{"compound": "hexagonal manganese zinc carbide Mn2ZnC (10-10)", "space_group": "No. 194", "system": "film 12.2 angstroms in thickness", "method": "MACE-MPA-0 (machine-learned potential)", "surface formation energy [J/m^2]": 2.27}
{"compound": "orthorhombic sodium calcium bismuth hydride NaCa3Bi2H (100)", "space_group": "No. 71", "system": "film 9.2 angstroms in thickness", "method": "HISS+SOC", "calculated energy band gap [eV]": 0.35}